DFT results

PaMg2K3S6 [C2/m]; r2SCAN; mean atomic volume: 24.0 Å3/atom
Sc6AuIn5 [Cmmm]; r2SCAN; mean atomic volume: 21.7 Å3/atom